Calculated properties

crystal; symmetry; method; result
barium tritelluride; P4̄2₁m; r2SCAN+rVV10; "per-atom electron population of the occupied Ba(5p) states 6.0; Ba 5p-band center vs. VBM (occupied states) -13.15 eV; per-atom electron population of the occupied Te(5s) states 1.9; Te 5s-band center vs. VBM (occupied states) -10.54 eV; per-atom electron population of the occupied Te(5p) states 4.5; Te 5p-band center vs. VBM (occupied states) -2.12 eV"
Ba₂ZnThTe₅; Cmc2₁; r2SCAN+rVV10; "per-atom electron population of the occupied Ba(5p) states 6.0; Ba 5p-band center vs. VBM (occupied states) -13.03 eV; per-atom electron population of the occupied Zn(3d) states 10; Zn 3d-band center vs. VBM (occupied states) -6.76 eV; per-atom electron population of the occupied Th(6d) states 2.4; per-atom electron population of the occupied Th(5f) states 0.6"
Ba₄PdP₂; I4̄2d; r2SCAN+rVV10; "per-atom electron population of the occupied Ba(5p) states 6.0; Ba 5p-band center vs. VBM (occupied states) -13.16 eV; per-atom electron population of the occupied Pd(4d) states 9.7; Pd 4d-band center vs. VBM (occupied states) -1.90 eV; per-atom electron population of the occupied P(3p) states 4.9; P 3p-band center vs. VBM (occupied states) -0.93 eV"
MgCuSn₂As₄; I4̄; r2SCAN+rVV10; "per-atom electron population of the occupied Cu(3d) states 9.7; copper 3d band centre (filled states only, Fermi level at zero) -2.61 eV; per-atom electron population of the occupied Sn(5s) states 1.3; tin 5s band centre (filled states only, Fermi level at zero) -7.70 eV; per-atom electron population of the occupied Sn(5p) states 2.2; per-atom electron population of the occupied As(4s) states 1.7"
AgIn₁₂Ga₆; R3̄; DFT (r2SCAN); "per-atom electron population of the occupied Ag(4d) states 9.8; silver 4d band centre (filled states only, Fermi level at zero) -5.07 eV; per-atom electron population of the occupied In(5s) states 1.2; indium 5s band centre (filled states only, Fermi level at zero) -4.92 eV; per-atom electron population of the occupied In(5p) states 1.8; indium 5p band centre (filled states only, Fermi level at zero) -3.57 eV"
Ni₅RuAl₆; Cmmm; DFT (r2SCAN); "per-atom electron population of the occupied Ni(3d) states 9.0; nickel 3d band centre (filled states only, Fermi level at zero) -2.45 eV; per-atom electron population of the occupied Ru(4d) states 7.7; ruthenium 4d band centre (filled states only, Fermi level at zero) -2.95 eV; per-atom electron population of the occupied Al(3p) states 2.3; aluminum 3p band centre (filled states only, Fermi level at zero) -4.57 eV"
Ca₂CuSi; Amm2; DFT (r2SCAN); "per-atom electron population of the occupied Cu(3d) states 9.8; copper 3d band centre (filled states only, Fermi level at zero) -3.39 eV; per-atom electron population of the occupied Si(3p) states 4.1; silicon 3p band centre (filled states only, Fermi level at zero) -2.22 eV"
Rh2FeAl; Fm-3m; DFT (r2SCAN); "per-atom electron population of the occupied Rh(4d) states 8.4; rhodium 4d band centre (filled states only, Fermi level at zero) -3.56 eV; per-atom electron population of the occupied Fe(3d) states 6.4; iron 3d band centre (filled states only, Fermi level at zero) -4.43 eV; per-atom electron population of the occupied Al(3p) states 2.3; aluminum 3p band centre (filled states only, Fermi level at zero) -4.46 eV"
La₂Cu₄AgGa₃; P4̄m2; DFT (r2SCAN); "per-atom electron population of the occupied Ag(4d) states 9.8; silver 4d band centre (filled states only, Fermi level at zero) -5.30 eV; per-atom electron population of the occupied Ga(4s) states 1.3; gallium 4s band centre (filled states only, Fermi level at zero) -6.33 eV; per-atom electron population of the occupied Ga(4p) states 2.5; gallium 4p band centre (filled states only, Fermi level at zero) -2.25 eV"
Tm₃Os; Pnma; DFT (r2SCAN); "per-atom electron population of the occupied Tm(5d) states 2.0; thulium 5d band centre (filled states only, Fermi level at zero) -1.92 eV; per-atom electron population of the occupied Os(5d) states 7.3; osmium 5d band centre (filled states only, Fermi level at zero) -2.24 eV"
Pt7InGe2Bi2; I4/mmm; DFT (r2SCAN); "per-atom electron population of the occupied Bi(6p) states 3.0; bismuth 6p band centre (filled states only, Fermi level at zero) -3.47 eV"
Mg14ZnSb; P-6m2; DFT (r2SCAN); "per-atom electron population of the occupied Zn(3d) states 10; zinc 3d band centre (filled states only, Fermi level at zero) -7.36 eV; per-atom electron population of the occupied Sb(5s) states 1.9; antimony 5s band centre (filled states only, Fermi level at zero) -9.78 eV; per-atom electron population of the occupied Sb(5p) states 4.7; antimony 5p band centre (filled states only, Fermi level at zero) -3.46 eV"
CaRhGa2; Cmcm; DFT (r2SCAN); "per-atom electron population of the occupied Rh(4d) states 8.5; rhodium 4d band centre (filled states only, Fermi level at zero) -2.51 eV; per-atom electron population of the occupied Ga(4s) states 1.2; gallium 4s band centre (filled states only, Fermi level at zero) -6.47 eV; per-atom electron population of the occupied Ga(4p) states 2.3; gallium 4p band centre (filled states only, Fermi level at zero) -2.81 eV"
Ca₃AuIn₂; P4/mmm; DFT (r2SCAN); "per-atom electron population of the occupied Au(5d) states 9.8; gold 5d band centre (filled states only, Fermi level at zero) -4.47 eV; per-atom electron population of the occupied In(5s) states 1.6; indium 5s band centre (filled states only, Fermi level at zero) -5.28 eV; per-atom electron population of the occupied In(5p) states 2.8; indium 5p band centre (filled states only, Fermi level at zero) -1.61 eV"
La₄GeSbN; Cmcm; r2SCAN+rVV10; "per-atom electron population of the occupied Ge(4p) states 3.1; germanium 4p band centre (filled states only, Fermi level at zero) -1.60 eV; per-atom electron population of the occupied Sb(5s) states 1.5; antimony 5s band centre (filled states only, Fermi level at zero) -9.44 eV; per-atom electron population of the occupied Sb(5p) states 3.7; antimony 5p band centre (filled states only, Fermi level at zero) -2.71 eV"
Nd₃InS₆; Pnnm; DFT (r2SCAN); "per-atom electron population of the occupied Nd(5d) states 1.8; per-atom electron population of the occupied In(5s) states 0.9; In 5s-band center vs. VBM (occupied states) -5.99 eV; per-atom electron population of the occupied In(5p) states 1.5; per-atom electron population of the occupied S(3p) states 4.7; S 3p-band center vs. VBM (occupied states) -2.00 eV"